First-principles data

When a Ga atom (neighbours O at 1.80, 1.84 and 1.91 Å; H at 1.59 Å; nearest metal Ga at 3.02 Å; 1.59 Å from the defect) at an O vacancy with one H 3.4 Å away (charge -1; as H on metal; the missing O was bonded to 2 Ga and 2 Zn; the metals nearest to the vacant site are Zn at 1.3 Å, Zn at 1.6 Å, Ga at 2.3 Å, In at 2.8 Å and Ga at 3.2 Å) in amorphous InGaZnO4 (cooled at 3 K/ps) is calculated with r2SCAN (remark: such values missed their lab check; a learned potential made the glass; it may ionize in a larger cell; metals trap two of the electrons, and in HSE06 such forms are almost never as stable as charge +1), the quadrupole coupling C_Q of ⁷¹Ga is 20.2 MHz and the field-gradient asymmetry η is 0.47.